First-principles data

[DFT-PBEsol] MnNiB2P2 in Pm, #6: average Ni-site bond length (3 nearest neighbors) = 2.124 Å